DFT results

| Compound | Space group | System | Method | Remark | Result |
|---|---|---|---|---|---|
| ZrCo6Ge4Si2 | P-6m2 | ε_biax = +2% in the (0001) plane | DFT-r2SCAN | - | volume 12.9 Å³/atom |
| Na2Li2TiS2O2 | C2/m | - | DFT-PBEsol | - | median energy of the optical transitions 4.209 eV |
| CdHgSe2 | Imma | - | r2SCAN+SOC | - | density of states within about 0.4 eV of the Fermi level 0.203 states/eV per atom |
| MgHg4S5 | P3m1 | P3m1 order with 10% unlike pairs | DFT-PBEsol | doubtful: two programs disagree under PBEsol | energy of formation -0.42 eV/atom |
| NiAu8 | I4/mmm | +1% axial strain in the [100] direction | DFT-r2SCAN | - | lattice constant c 3.989 Å; density 17.90 g/cm³; mean distance to the nearest neighbour 2.818 Å; shortest distance from Au to its first shell of neighbours 2.795 Å; longest distance from Au to its first shell of neighbours 3.014 Å; mean transverse strain -0.428 % |
| UAuGa | P6_3/mmc | - | PBEsol+SOC | - | net moment 0.82 μB/atom |
| La3YSc2O6 | C2/m | +1% strain along [001], no Poisson relaxation | DFT-PBEsol | - | computed band gap 0.00 eV |
| Hf2Co | I4/mcm | - | DFT-r2SCAN | - | volume 17.8 Å³/atom |
| C14H9I | Pnma | - | vdW-DF3-opt1 | - | computed band gap 2.41 eV |
| AgMn2GaSe4 | I-42m | on the lattice of AgZn2GaSe4 | DFT-r2SCAN | - | mean distance to the nearest neighbour 2.438 Å; mean distance from the Mn site to its 4 nearest neighbours 2.497 Å |
| Al7N2P2Sb3 | R3m | - | PET-OMat-S (machine-learned potential) | - | elastic constant C11 -138.6 GPa; elastic constant C12 258.4 GPa; elastic constant C13 54.98 GPa; elastic constant C33 150.8 GPa; elastic constant C44 8.82 GPa |
| Al4NPAs2 | P3m1 | - | PET-OMAD-S (machine-learned potential) | - | lowest optical phonon at the zone centre (negative if imaginary) 52.37 cm⁻¹ |
| C4H8N10O8 | P-1 | at 3 GPa | DFT (LDA) | - | hole mass (harmonic mean over directions) 3.802 m_e |
| TiCo5 | F-43m | ε_biax = +1.5% in the (001) plane | DFT-PBEsol | doubtful | computed band gap 0.00 eV |
| BaY2N2 | I4/mmm | - | DFT-r2SCAN | - | volume 22.6 Å³/atom |
| Pt9AuSn2 | P4/mmm | ε_biax = +3% in the (001) plane, all other strains zero | DFT-HSE06 | - | computed band gap 0.00 eV |